First-principles data

Within r2SCAN, Sr5PtC2S2 (space group Pmmm, #47) is found to have a largest atomic moment of 0.05 μB, a magnetisation of 0.00 T and a size of the spin polarisation at Fermi level of 0.00 %.

Within r2SCAN, MnIr3 (space group P63/mmc) is found to have a bulk modulus of 281 GPa.

WCo (space group P4/mmm, #123) was studied in r2SCAN, where its density equals 15.21 g/cm³, its cohesive energy equals 6.22 eV/atom and its states at Fermi level equals 0.432 per eV per atom.

Within r²SCAN+rVV10, CSb3 (space group P321) is found to have an energy of formation of 0.0 eV/atom.